Simulation summary

In the lab, unstrained CuI (γ, F-43m) shows a hole mass of 1.4 m_e.
Q: What does DFT (LDA) give for marshite (copper iodide) (-2.25% biaxial strain parallel to (111))?
A: The mh* (harmonic average over directions) is 0.370 m_e.

Q: What does DFT-PBEsol give for K₂Zn₆O₇ in P4₂/mnm, no. 136 (-1.6% biaxial strain parallel to (001)) (remark: doubtful)?
A: The mh* (harmonic average over directions) is 1.124 m_e.

Q: What does DFT-r2SCAN give for MgSn₃O₄ in Amm2, no. 38 (remark: doubtful)?
A: The mh* (harmonic average over directions) is 0.882 m_e.

Q: What does GLLB-SC give for Cs2PtI6 in Fm-3m (remark: doubtful)?
A: The mh* (harmonic average over directions) is 0.975 m_e.

Task: estimate the DFT-PBEsol result for Pb₂SbTaO₆ in Amm2, no. 38.
Answer: mh* (harmonic average over directions) 0.476 m_e

Task: estimate the rev-vdW-DF2 result for WMoO₆ in Pm, no. 6 (remark: doubtful).
Answer: mh* (harmonic average over directions) 1.763 m_e

Task: estimate the GLLB-SC result for Au₂BiAsO₈ in C2, no. 5 (+3% uniaxial deformation along [100]) (remark: doubtful).
Answer: mh* (harmonic average over directions) 4.550 m_e

In the lab, TlBr (Pm-3m) shows a hole mass of 0.7 m_e (cubic, polaron), a shear modulus of 8.9 GPa, a Young's modulus of 24 GPa, a C11 of 37.6 GPa (cubic, single crystal, 298 K) and a C12 of 14.8 GPa (cubic, single crystal, 298 K).
Task: estimate the DFT-PBEsol result for CsCl-type thallium(I) bromide.
Answer: mh* (harmonic average over directions) 0.301 m_e, arithmetic mean of the Voigt and Reuss shear moduli 11.18 GPa, polycrystalline Young's modulus (Hill) 29.53 GPa, elastic modulus C11 43.87 GPa and elastic modulus C12 19.26 GPa